- Ra2AcTaO6 in R-3: DD-r²SCANH with spin-orbit coupling DD-r²SCANH E_g(min. direct) − E_g(fundamental) 0.03 eV